DFT results

Q: What does r2SCAN + T-matrix and Boltzmann transport give for Li on Si's site in diamond cubic Si (Fd-3m) (charge -1, 2 unpaired electrons, no free-carrier scattering, 1e20 defects/cm³) (remark: this method missed its lab check on dopants that give free carriers; leaves out scattering by the defect's spin or reorientation; rough, as its electronic state depends on the k-points; rough, as an atom is too loosely held to be harmonic)?
A: The mean phonon-defect scattering rate from the force-constant change alone (1 THz) is 180 ns⁻¹, the mean phonon-defect scattering rate from the force-constant change alone (1.5 THz) is 11 ns⁻¹, the mean phonon-defect scattering rate from the force-constant change alone (2 THz) is 52 ns⁻¹, the mean phonon-defect scattering rate from the force-constant change alone (3 THz) is 270 ns⁻¹, the mean phonon-defect scattering rate from the force-constant change alone (4 THz) is 150 ns⁻¹ and the mean phonon-defect scattering rate from the force-constant change alone (6 THz) is 170 ns⁻¹.